Q: What does r2SCAN ΔSCF on r2SCAN+rVV10 geometries give for a Mo atom (in ClMoO2; bonded to 2 O and Cl, and to O of the surface) of reacted MoO2Cl2 (split into ClHMoO3 (with OH from the slab, with no bond to the surface) and Cl (on Zn)) on hydroxylated wurtzite ZnO(101̄0) with 3.0 terminal OH, 3.0 bridging OH and 3.0 H₂O per nm² (coverage 0.75 per nm²) (remark: not checked against measurements; other products may be lower; less sure, as electrons probably drifted into a level that the hole pulls down; less sure for a transition metal in a compound)?
A: The core-level Mo 3d5/2 binding-energy shift (relative to Mo bonded to 2 O and 2 Cl in gaseous MoO2Cl2) is -2.39 eV and the final-state (screening) part of the Mo 3d5/2 shift (relative to Mo bonded to 2 O and 2 Cl in gaseous MoO2Cl2) is -1.43 eV.

Q: What does HISS give for one F atom replacing one O atom in amorphous In-Ga-Zn oxide (In:Ga:Zn atomic ratio 1:3:2) (at an O site originally bonded to Ga at 1.87 Å, Ga at 1.87 Å, Ga at 1.88 Å, Fermi level at the conduction band minimum, against ½F2 and ½O2) (remark: a learned potential made the glass; not checked against measurements; one site in one model)?
A: The formation energy (charge +1) is 0.64 eV.

Task: estimate the ωB97M-V/SMD//B3LYP-D4 result for Si(NHSiH₃)₂(NH₂)-NH₂ (silicon nitride cluster model) + H₂PO₄⁻ in water at the first intermediate of Si-N cleavage (3 further explicit waters, etchant at 1 mol/L, associative path; at this point: adduct).
Answer: Si-N Wiberg bond order (bond to the leaving group) 0.74, intrinsic atomic orbital charge on the central Si 1.71 e, intrinsic atomic orbital charge on the leaving N -1.00 e and Si-O Wiberg bond order (new bond) 0.50

Q: What does BEEF-vdW on rescaled rev-vdW-DF2 geometries give for Ir in place of one Ru atom in the top plane of the stepped Ru(10-15) surface (remark: the same calculation in rev-vdW-DF2 missed its lab check on pure metals)?
A: The substitution energy (Ir taken from solid Ir, Ru returned to solid Ru) is -0.30 eV and the segregation energy (from the like site 3.9 Å deep, negative if this site is favored) is -0.11 eV.